Compound & Space group & Case & Theory & Remark & Result & measured \\
\hline
hafnium mononitride(10$\bar{1}$0) surface & No. 194 & 5.4 Å thick film & r²SCAN+D3(BJ) & doubtful: the average over energy may be far from the value at the Fermi level itself, and can even change the other way & DOS near E$_F$ (about ±0.2 eV) 0.405 states/eV per atom & - \\
HfIn$_2$ & - & thin (010)-oriented layer, ca. 14 Å thick, outermost indium exchanged for cadmium & SCAN+rVV10 & - & DOS near E$_F$ (about ±0.2 eV) 0.521 states/eV per atom & - \\
Nb$_2$VAu$_2$(001) surface & No. 139 & 15.2 Å thick film & r2SCAN meta-GGA & - & DOS near E$_F$ (about ±0.2 eV) 0.782 states/eV per atom & - \\
Cs$_2$TaBr$_6$(110) surface & No. 225 & 15.1 Å thick film & HSE06 hybrid DFT & doubtful: the cells may be in different spin or electronic states, so their differences needn't come from the stated change & DOS near E$_F$ (about ±0.2 eV) 0.560 states/eV per atom & - \\
PtAuAgZn(110) surface & No. 99 & 6.1 Å thick film & DFT (PBEsol) & - & DOS near E$_F$ (about ±0.2 eV) 0.441 states/eV per atom & - \\
Ta$_3$GeSi$_5$ & - & thin (001)-oriented layer, ~13 Å slab cut parallel to the {0001} planes of the hexagonal parent structure & optB88-vdW & - & DOS near E$_F$ (about ±0.2 eV) 0.647 states/eV per atom & - \\
Co$_2$TlSe$_2$ & No. 139 & - & DFT (PBEsol) & - & DOS near E$_F$ (about ±0.2 eV) 0.769 states/eV per atom; spin polarization near the Fermi level 15.74 %; maximum site-projected spin moment 0.729 μ_B & ordered moment = 0.46 μB (for Co, incommensurate helical structure, moments in ab-plane, neutron diffraction) \\
Sc$_5$SbSe$_4$ & No. 71 & - & DFT-LDA & - & DOS near E$_F$ (about ±0.2 eV) 0.576 states/eV per atom & - \\